We ran PBEsol on InGaP2 (space group R-3m) and found that its E_f is -0.04 eV atom⁻¹.